DFT results

| Compound | Space group | Case | Method | Strain energy [meV per atom] | Applied uniaxial stress (σ > 0 for tension) [GPa] |
|---|---|---|---|---|---|
| Ru₃Co₂ | #139 | under uniaxial strain of +2.4% in the [001] direction | PBEsol | 5.879 | 6.792 |